Calculated properties

PBEsol (partly with r²SCAN force constants) + T-matrix and Boltzmann transport gives a Cu_{i} center in 4H-SiC (4H host, orientation-averaged, 1×10²⁰ defects per cm³ in charge state +1, scattering by free electrons and holes omitted) (remark: the same calculation in r2SCAN missed its lab check on dopants that give free carriers; the defect's scattering is probably a little low; from a small supercell, whose images affect the defect strongly) a lattice contribution to thermal conductivity at 300 K including boundary scattering with L_b = 20 nm of 24.8 W/mK, a lattice contribution to thermal conductivity at 300 K including boundary scattering with L_b = 100 nm of 52.4 W/mK and a lattice contribution to thermal conductivity at 300 K including boundary scattering with L_b = 1000 nm of 88.4 W/mK.

PBEsol (partly with r²SCAN force constants) + T-matrix and Boltzmann transport gives an As_{In} center in bixbyite In2O3 (In site with S6 symmetry, charge state +2, free-carrier scattering neglected) (remark: the same calculation in r2SCAN missed its lab check on dopants that give free carriers; the defect's scattering is probably a little low) a phonon thermal conductivity at 300 K and a defect density of 1 × 10¹⁷ cm⁻³ of 12.8 W/mK, a κ_ph (T = 300 K, n_def = 1 × 10¹⁸ cm⁻³) of 12.8 W/mK, a κ_ph (T = 300 K, n_def = 1 × 10¹⁹ cm⁻³) of 12.7 W/mK, a lattice thermal conductivity κ_L (300 K, 1e20 defects/cm³) of 11.8 W/mK and a 300 K lattice thermal conductivity at a defect density of 1E21 cm-3 of 8.51 W/mK.

PBEsol (partly with r²SCAN force constants) + T-matrix and Boltzmann transport predicts that a B_{Ga} center in cubic GaSb (charge q = 0, n_def = 1×10²⁰ cm⁻³) (remark: the same calculation in r2SCAN missed its lab check; the host's gap nearly or wholly closes in this functional) has a lattice contribution to thermal conductivity at 300 K including boundary scattering with L_b = 20 nm of 3.37 W/mK, a lattice contribution to thermal conductivity at 300 K including boundary scattering with L_b = 100 nm of 6.79 W/mK and a lattice contribution to thermal conductivity at 300 K including boundary scattering with L_b = 1000 nm of 13.3 W/mK.

HSE06 (partly with r²SCAN force constants) + T-matrix and Boltzmann transport predicts that a C_{As} center in zincblende AlAs (F-43m, no. 216) (1E20 defects/cc, defect charge -1, free-carrier scattering off) (remark: the same calculation in r2SCAN missed its lab check on dopants that give free carriers) has a lattice thermal conductivity at 300 K with defect scattering from the mass difference only of 58.7 W/mK.

PBEsol (partly with r²SCAN force constants) + T-matrix and Boltzmann transport gives a Sb_{Al} center in 2H-AlN (1E20 defects/cc, defect charge -2, free-carrier scattering off) (remark: the same calculation in r2SCAN missed its lab check on dopants that give free carriers; the defect's scattering is probably a little low; from a small supercell, whose images affect the defect strongly) a phonon thermal conductivity normal to the c-axis at 300 K of 70.2 W/mK and a lattice contribution to the thermal conductivity in the c direction at 300 K of 77.8 W/mK.

PBEsol (partly with r²SCAN force constants) + T-matrix and Boltzmann transport predicts that an O_{i} center in zincblende GaP (1E20 defects/cc, defect charge -2, free-carrier scattering off) (remark: the same calculation in r2SCAN missed its lab check on dopants that give free carriers; the defect's scattering is probably a little low) has a phonon thermal conductivity at 300 K including only the defect's force-constant perturbation and not its mass of 38.9 W/mK.

PBEsol (partly with r²SCAN force constants) + T-matrix and Boltzmann transport gives a zinc atom occupying a boron lattice site in c-boron nitride (defect charge +1, spin moment 2 μ$_{B}$, concentration 1·10²⁰ cm⁻³, neglecting scattering by free electrons and holes) (remark: the same calculation in r2SCAN missed its lab check on dopants that give free carriers; the defect's scattering is probably a little low; leaves out scattering by the defect's spin or reorientation; rough, as its spin state depends on the k-points) a lattice contribution to thermal conductivity at 300 K including boundary scattering with L_b = 20 nm of 55.7 W/mK, a lattice contribution to thermal conductivity at 300 K including boundary scattering with L_b = 100 nm of 128 W/mK and a lattice contribution to thermal conductivity at 300 K including boundary scattering with L_b = 1000 nm of 208 W/mK.

PBEsol (partly with r²SCAN force constants) + T-matrix and Boltzmann transport gives a Sn_{C} center in cubic diamond (C) (charge q = 0, n_def = 1×10²⁰ cm⁻³) (remark: the same calculation in r2SCAN missed its lab check; from a small supercell, whose images affect the defect strongly) a lattice contribution to thermal conductivity at 300 K including boundary scattering with L_b = 20 nm of 63.2 W/mK, a lattice contribution to thermal conductivity at 300 K including boundary scattering with L_b = 100 nm of 166 W/mK and a lattice contribution to thermal conductivity at 300 K including boundary scattering with L_b = 1000 nm of 296 W/mK.

PBEsol (partly with r²SCAN force constants) + T-matrix and Boltzmann transport predicts that a Cl_{O} center in monoclinic Ga2O3 (3-coordinated O site shared by two Ga octahedra, 1×10²⁰ defects per cm³ with charge +1, phonon scattering by electrons and holes omitted, orientational average) (remark: the same calculation in r2SCAN missed its lab check on dopants that give free carriers; the defect's scattering is probably a little low) has a lattice contribution to thermal conductivity at 300 K including boundary scattering with L_b = 20 nm of 5.26 W/mK, a lattice contribution to thermal conductivity at 300 K including boundary scattering with L_b = 100 nm of 8.37 W/mK and a lattice contribution to thermal conductivity at 300 K including boundary scattering with L_b = 1000 nm of 12.6 W/mK.

r²SCAN + T-matrix and Boltzmann transport gives a B_{i} center in zincblende Ge0.5Si0.5 (ordered model, q = +1, n_def = 1×10²⁰ cm⁻³, without phonon-carrier scattering) (remark: this method missed its lab check on dopants that give free carriers; the real, disordered material conducts heat much less well) a lattice contribution to thermal conductivity at 300 K including boundary scattering with L_b = 20 nm of 7.85 W/mK, a lattice contribution to thermal conductivity at 300 K including boundary scattering with L_b = 100 nm of 17.1 W/mK and a lattice contribution to thermal conductivity at 300 K including boundary scattering with L_b = 1000 nm of 39.8 W/mK.

PBEsol (partly with r²SCAN force constants) + T-matrix and Boltzmann transport predicts that a Sb_{Al} center in sapphire (Al2O3) (q = +2, defect density 1×10²⁰ cm⁻³, without phonon-carrier scattering, orientational average) (remark: the same calculation in r2SCAN missed its lab check on dopants that give free carriers) has a lattice thermal conductivity at 300 K with defect scattering from the mass difference only of 28.0 W/mK.

HSE06 (partly with r²SCAN force constants) + T-matrix and Boltzmann transport gives a C_{i} center in diamond cubic Si (Fd-3m, no. 227) (q = +1, S = 1/2, n_def = 1 × 10²⁰ cm⁻³, no scattering by free electrons or holes) (remark: the same calculation in r2SCAN missed its lab check on dopants that give free carriers; leaves out scattering by the defect's spin or reorientation; from a small supercell, whose images affect the defect strongly) a lattice contribution to thermal conductivity at 300 K including boundary scattering with L_b = 20 nm of 13.7 W/mK, a lattice contribution to thermal conductivity at 300 K including boundary scattering with L_b = 100 nm of 26.2 W/mK and a lattice contribution to thermal conductivity at 300 K including boundary scattering with L_b = 1000 nm of 40.0 W/mK.

PBEsol (partly with r²SCAN force constants) + T-matrix and Boltzmann transport gives a Zr_{In} center in rhombohedral ZnInGaO4 (R3m, no. 160) (ordered cell, q = +1, no phonon-electron scattering, n_def = 1e20 cm⁻³, isotropic average) (remark: the same calculation in r2SCAN missed its lab check on dopants that give free carriers; the defect's scattering is probably a little low; the change in the bonds probably reaches beyond the atoms calculated; the real, disordered material conducts heat much less well) a lattice contribution to thermal conductivity at 300 K including boundary scattering with L_b = 20 nm of 5.21 W/mK, a lattice contribution to thermal conductivity at 300 K including boundary scattering with L_b = 100 nm of 9.25 W/mK and a lattice contribution to thermal conductivity at 300 K including boundary scattering with L_b = 1000 nm of 15.7 W/mK.

r²SCAN + T-matrix and Boltzmann transport gives a C_{Be} center in wurtzite BeO (orientationally averaged, 1×10²⁰ cm⁻³ defects in the -4 charge state, C displaced on relaxation into an interstitial–vacancy-like pair, without phonon–carrier scattering) (remark: this method missed its lab check on dopants that give free carriers; the defect's scattering is probably a little low) a κ_L (300 K, defect IFC perturbation only) of 93.1 W/mK.

PBEsol (partly with r²SCAN force constants) + T-matrix and Boltzmann transport predicts that a Sb_{Zn} center in wurtzite ZnO (defects of charge +3, no scattering by free electrons or holes, mean over crystal directions) (remark: the same calculation in r2SCAN missed its lab check on dopants that give free carriers; the defect's scattering is probably a little low; the change in the bonds probably reaches beyond the atoms calculated) has a phonon thermal conductivity at 300 K and a defect density of 1 × 10¹⁷ cm⁻³ of 46.3 W/mK, a κ_ph (T = 300 K, n_def = 1 × 10¹⁸ cm⁻³) of 45.3 W/mK, a κ_ph (T = 300 K, n_def = 1 × 10¹⁹ cm⁻³) of 39.5 W/mK, a lattice thermal conductivity κ_L (300 K, 1e20 defects/cm³) of 22.6 W/mK and a 300 K lattice thermal conductivity at a defect density of 1E21 cm-3 of 7.95 W/mK.

HSE06 (partly with r²SCAN force constants) + T-matrix and Boltzmann transport gives In on Ga's site in wurtzite GaN (P63mc) (neutral, 1e20 defects/cm³, averaged over directions) (remark: the same calculation in r2SCAN missed its lab check) a lattice thermal conductivity at 300 K with defect scattering from the mass difference only of 173 W/mK and a κ_L (300 K, defect IFC perturbation only) of 201 W/mK.